* amorphous InGaZnO₄, In atom (neighbours O at 2.12, 2.15, 2.16, 2.20 and 2.28 Å; nearest metal Ga at 3.19 Å; 2.05 Å from the defect) at an O vacancy (charge +1; the missing O was bonded to 3 In; nearest metals In at 1.9 Å, In at 2.0 Å, In at 2.2 Å, Zn at 3.1 Å and In at 3.2 Å): HSE06 on r²SCAN geometries (remark: a learned potential made the glass; it may ionize in a larger cell; this form is never the stable one in HSE06) atomic s spin population ρs in the PAW sphere 0.013 electrons, p-projected spin density integrated over the atomic PAW sphere 0.009 electrons, local d spin magnetization in the PAW sphere 0.006 electrons
* Cl on O's site in amorphous Ga-Zn oxide (Ga:Zn = 2:1), at an O site originally bonded to Ga at 1.84 Å, Ga at 1.88 Å, Zn at 1.96 Å, Fermi level at the conduction band minimum, against ½Cl2 and ½O2: DFT (r2SCAN) (remark: a learned potential made the glass; not checked against measurements; one site in one model) E_form, charge state +1 1.95 eV
* free-standing ZrO₂ slab (parent phase: monoclinic P21/c, orientation: (110), cation layers: 8), at +3% biaxial strain, bare: one-shot HSE06 on r²SCAN+rVV10 orbitals and geometries (remark: not checked against measurements; the k-mesh can miss a band edge) electron affinity from the bulk CBM, averaged over both surfaces 1.45 eV
* 4-layer stack of BN in Ab Ca Ab Ba stacking, sites lettered from the bottom, anions in capitals: r²SCAN+rVV10 (remark: not checked against measurements) E_VBM relative to the top-surface vacuum level, at k = Γ + 0.95(K − Γ) -6.014 eV, layer 1 character of the valence-band maximum (bottom layer = 1) 13 %, layer 2 character of the valence-band maximum (bottom layer = 1) 77 %, layer 3 character of the valence-band maximum (bottom layer = 1) 8 %, layer 4 character of the valence-band maximum (bottom layer = 1) 2 %, energy of the conduction band bottom at M with the top-side vacuum level set to zero -1.156 eV
* adatom of H on free-standing monolayer WS2 (2H) under 2% biaxial tension: hybrid DFT (HSE06) (remark: not checked against measurements) binding energy of the free neutral atom to the sheet (positive if bound) 0.41 eV
* bare Ru(0001), reaction Hf(MeCp)2Me(OMe) → C14H19HfO* + H* (by C-H scission; Hf(MeCp)2Me(OMe) = methoxo(methyl)bis(methylcyclopentadienyl)hafnium) at a full inhibitor layer of butanal (bound by butanal → C4H7O* + ½ H2; 3.8 per nm²), 1.57 nm² cell, gas at 10 Pa: transition-state theory on r²SCAN+rVV10 (remark: not checked against measurements; the inhibitors move aside, over an unknown barrier; with estimated vibrations) Arrhenius Ea of the reaction from the adsorbed state at 250 °C 1.39 eV, log₁₀ of the Arrhenius prefactor for the surface reaction starting from the adsorbed state, in s⁻¹, at 250 °C 10.5, common logarithm of the forward reaction rate coefficient (per second, from the adsorbed state) at 250 °C -2.9, decadic logarithm of the reaction probability per incident molecule at 250 °C -14.6
* solid Ga(C11H13N2O)(Me)2 (C11H13N2O has SMILES CC([O-])=CC(C)=NCc1ccccn1), molecular crystal, space group Pnma, 4 formula units per primitive cell, hypothetical packing copied from the Al analogue: r²SCAN-D4//rev-vdW-DF2 (remark: the same calculation in rev-vdW-DF2 missed its lab check on differences between like compounds) electronic sublimation energy (no vibrational corrections) 106.9 kJ/mol, Δ_subH at 298 K (approximated by static Δ_subE − 2RT) 102.0 kJ/mol, dispersion component (D4) of the static energy of sublimation 69.8 kJ/mol
* amorphous In-Ga-Zn-O (In:Ga:Zn = 1:3:2), Ga atom (bonded to 4 O at 1.83 to 1.91 Å), defect-free, quenched sample 4: HSE06 on r²SCAN geometries (remark: such values missed their lab check; a learned potential made the glass) NQCC C_Q for Ga-71 -9.8 MHz
* 2H-AlN, Si_Al-Si_Al complex, in its lowest form at each charge: DD-r²SCAN (remark: not checked against measurements) relaxation volume of the defect with charge 0 0.7 Å3, biaxial strain coefficient of the formation energy, (001) plane, tensile strain positive, charge state q = 0 42 meV/%, minimum ∂E_form/∂ε over orientations, uniaxial tension along [100] with lateral relaxation, charge state 0 -11 meV/%, maximum ∂E_form/∂ε over orientations, uniaxial tension along [100] with lateral relaxation, charge state 0 67 meV/%
* a (110) superlattice of rock-salt MgO and CaO, 2 and 2 cation planes in turn, stress-free, space group Pmmn, pseudocubic axes a ≤ b, single domain at 0 K and fixed strain: r²SCAN+rVV10 with PBEsol's Born charges and ε∞ (remark: not checked against measurements; r2SCAN+rVV10 misses the rise in permittivity seen in real (Be,Mg)O films) average static dielectric constant 24.1, static dielectric constant perpendicular to the layers 11.9, a-axis static dielectric constant 12.3, b-axis static dielectric constant 12.3, total (ionic + electronic) dielectric constant in the c direction 47.8
* chlorinated α-Al2O3(0001), with 5.1 terminal Cl and 5.1 bridging OH per nm², surface Cl atom (bonded to Al; level with the surface's top heavy atom; one of 7 alike): HSE06 ΔSCF on r²SCAN+rVV10 geometries (remark: its lab check passed, but had no case like this) binding energy Eb of the chlorine 2p3/2 level with respect to the vacuum level on a scale anchored to one measured peak 205.65 eV
* slab model of the orthorhombic Pca21 Hf₀.₅Zr₀.₅O₂ (100) surface (free-standing, 6 cation layers), polar axis c, Hf and Zr in alternate planes, at +3% biaxial strain, bare: LDA on r²SCAN+rVV10 geometries (remark: not checked against measurements; it may have no barrier to the lower form; only metastable) γ_surf (mean of both faces, relative to the equally strained crystal) 1.91 J/m^2, energy difference ΔE relative to the undeformed monoclinic (P21/c) bulk crystal 708.2 meV per cation, E_vac at the face with positive polarisation charge referenced to E_vac at the face with negative polarisation charge 0.44 eV
* the gas-phase dissociative ionization e⁻ + Si(O)Me → SiO⁺ + CH3 + 2 e⁻: ωB97M-V//ωB97X-D3(BJ) (remark: not checked against measurements) thermochemical threshold Eth(0 K) 12.36 eV
* zinc-blende GaP [F-43m], vacancy of P, charge 0, spin 1/2, about Cs symmetry, nucleus: P with 4 Ga at 2.35 to 2.37 Å, 2.36 Å from the atom with the most spin, mean of 2 alike: PBEsol on HSE06 geometries (remark: this charge is never the stable one; the isotropic part lacks core polarization; in a test radical the isotropic part was over 25% off the all-electron value) A_iso(³¹P) 49.3 MHz, dipolar ³¹P hyperfine coupling T (A∥ = A_iso + 2T) 10.8 MHz
* Mg-Ta co-doped wurtzite AlN with 25% Mg and 12.5% Ta on the cation sites, (0001) film at -1% biaxial strain, one quasi-random Al30Mg12Ta6N48 cell, uniform polarization reversal through the layered hexagonal structure: r²SCAN+rVV10 average displacement of the anions with respect to the cations 1.198 Å, effective charge of an anion over its travel -2.98 e
* two-atom system of uncharged Cd and Tl in free space, lowest electronic state found, the interaction energy over the bare nuclei's repulsion: scalar-relativistic r²SCAN (remark: not checked against measurements; lacks spin-orbit coupling, which matters here) screening function at an interatomic distance of 1.2 Å 0.00306, screening function at an interatomic distance of 1.3 Å 0.00217, screening function at an interatomic distance of 1.4 Å 0.00153, screening function at an interatomic distance of 1.5 Å 0.00108, screening function at an interatomic distance of 1.6 Å 0.000761, screening function at an interatomic distance of 1.8 Å 0.000366
* amorphous In-Ga-Zn-O (In:Ga:Zn = 1:3:6), interstitial H (charge 0; as H on metal; nearest metals Zn at 1.7 Å, In at 2.3 Å, Zn at 2.5 Å, Ga at 2.6 Å and Ga at 3.2 Å): HSE06 on r²SCAN geometries (remark: not checked against measurements; a learned potential made the glass; the structure isn't a minimum in HSE06; this form is never the stable one in HSE06) In, Ga and H hyperfine-induced ESR width (SD of the full spectrum about its centre) 26.4 mT, standard deviation of the full EPR spectrum due to In, Ga and H hyperfine splittings excluding the largest-contributing nucleus 16.1 mT, spin-density participation ratio normalised to a cell of about 150 atoms 0.032
* two-atom system of uncharged Fe and Hf in free space, lowest electronic state found, positive if the Hf end is positive: scalar-relativistic r²SCAN dipole moment at a separation of 1.3 Å 0.41 D, dipole moment at a separation of 1.4 Å 0.30 D, dipole moment at a separation of 1.5 Å 0.18 D, dipole moment at a separation of 1.6 Å 0.10 D, dipole moment at a separation of 1.8 Å 0.32 D
* gas-phase dissociation TaCl3(OiPr)⁺ → TaCl3⁺ + OiPr: ωB97M-V//ωB97X-D3(BJ) (remark: not checked against measurements) fragmentation energy at 0 K 5.90 eV
* third intermediate in the aqueous cleavage of the Si-N bond of SiH(NH2)2-NHSiH3 (a cluster model of hydrogen-rich nitride or polysilazane) by water, 3 further explicit waters, in pure water, associative path; at this point: adduct: B3LYP-D4/C-PCM Si–N distance to the leaving group 2.081 Å, length of the new Si-O bond 1.603 Å, ∠(new ligand–central atom–leaving group) 91 degrees
* NF3 adsorbed on amorphous SiO2 with 4.1 Si-CH3 per nm², coverage 0.69 per nm², reacted: split into CH3NF2 (with CH3 from the surface, unbound) and F (on Si), 1 F-N bond opened: rev-vdW-DF2//r²SCAN+rVV10 (remark: not checked against measurements; one small patch, and a learned potential made the glass; other products may be lower) energy change on reactive adsorption of the gas-phase molecule (negative if exothermic) -3.26 eV
* RuF₅ + AlCl₃ → AlCl₃F + RuF₄ reaction with all species adsorbed on Al-terminated RuAl(100): r²SCAN+rVV10//rev-vdW-DF2 (remark: this method puts whole depositions too far uphill) energy of reaction with all species adsorbed separately -2.33 eV
* baddeleyite-type HfO₂, C_O-Hᵢ complex, charge +1, at a 3-fold site of O, C1 symmetry, local vibrational mode: the highest of 3, mainly a stretch of C-H: DFT (r2SCAN) wave number within the harmonic approximation 3142 cm⁻¹, harmonic wavenumber with deuterium substituted for the hydrogen atom of the defect 2301 cm⁻¹, ω_harm (¹²C → ¹³C at the defect's C) 3134 cm⁻¹
* the gas-phase reaction Y(EtCp)3 → Y(EtCp)2 + EtCp: PBE0-D3(BJ) minimum Y-C distance to the leaving ligand in the reactant 2.644 Å, longest Y–C distance to the leaving group in the reactant 2.715 Å, total Mayer-Wiberg bond order to the leaving ligand 0.99, net charge on the dissociating ligand in the undissociated reactant from Bader analysis -0.65 e, vertical bond dissociation energy, electronic energy only 431 kJ/mol
* intermetallic LaAuSn [P6₃mc], r2SCAN structure: DFT (r2SCAN) (remark: its Fermi surface is small, so slight doping could change this greatly) Fermi velocity averaged over the Fermi surface 4.30 ×10⁵ m/s
* amorphous In-Ga-Zn-O (In:Ga:Zn = 3:1:1), O atom (bonded to 1 In, 1 Ga and 1 Zn; 3.25 Å from the defect) at interstitial H (charge +1; as a hydroxyl; nearest metals Zn at 2.4 Å, Zn at 2.4 Å, In at 2.6 Å, Zn at 2.8 Å and Zn at 2.9 Å): LAK on r²SCAN geometries (remark: such values missed their lab check; a learned potential made the glass) C_Q (e²qQ/h) of ¹⁷O 4.04 MHz
* amorphous Hf2Si2O5N2, reaction Si-N + H2O → Si-OH + H-N of one molecule with one Si-N bond, at one 1.69 Å bond picked as typical, with the attacked Si bonded to 3 O and 1 N, and the leaving N to 2 Si and 1 Hf at angles of 121° and 139° to the bond: PBE0-D3(BJ) on r²SCAN+rVV10 geometries (remark: barely checked against measurements; a learned potential made the glass; probably about 0.2 eV too low, to judge by coupled cluster on molecules; the search is unsure in glasses with a metal; the attacked bond doesn't fully break) reaction barrier measured from the free molecule and the empty glass 2.11 eV
* product adduct in the gas-phase ligand-exchange reaction of SnCl₄ with AlI₃ to give SnCl₃I and AlClI₂, singlet: PBE0-D3(BJ)//ωB97X-D3(BJ) (remark: not checked against measurements) 298 K enthalpy referenced to the isolated reactants -76.6 kJ/mol
* Rh/Si-terminated B20 RhSi(100) with a flat, clean surface, cut with its top layer 0.89 Å above the next (Rh/Si) layer, primitive surface cell: DFT (r2SCAN) percentage change in the first interlayer spacing on relaxation -18.7 %
* Ta₂N (tantalum nitride) [P3̄m1], random distribution of Ti on the Ta sublattice, 3.0 per 100 lattice sites, or 5% of the Ta sites: r²SCAN on PBEsol geometries electronic density of states at the Fermi energy, N(EF) 0.37 states/(eV atom)
* Si(110), with one H on each top Si atom, methylsilane adsorbed, 1.25 nm² cell: HSE06-D3(BJ)//r²SCAN+rVV10 (remark: not checked against measurements) adsorption energy for molecular (undissociated) adsorption, negative if favourable -0.28 eV
* (001)-oriented polar orthorhombic Hf₀.₅Zr₀.₅O₂ (space group Pca2_1) between short-circuited (110)-oriented molybdenum electrodes, 8 cation planes thick, ordered alloy, bcc Mo strained to fit the film, abrupt single-domain model, polarization counted from cubic fluorite, with 1 O added for each outermost cation at its top interface, polarized away from the top interface, at the interface that the polarization points away from: r²SCAN+rVV10 (remark: not checked against measurements) interfacial Zr–Mo contact density (Zr in the film, Mo in the electrode) 8.8 per nm², length of the shortest contact between zirconium in the film and molybdenum in the electrode 3.11 Å, avg. contact length, film Zr to electrode Mo 3.53 Å